DFT results

DD-PBE0 on HSE06 geometries predicts that a Ti interstitial (Tiᵢ) in wurtzite gallium nitride in P6₃mc (charge +1, spin 3/2, about C3v symmetry, nucleus: Ga with 4 N at 1.92 to 2.04 Å and 1 Ti at 2.56 Å, 2.56 Å from the atom with the most spin, mean of 3 alike) (remark: the ground state is unsure; the isotropic part lacks core polarization) has a gallium-69 contact hyperfine constant of -14.9 MHz and a dipolar hyperfine coupling T(⁶⁹Ga) (A∥ = A_iso + 2T) of 3.10 MHz.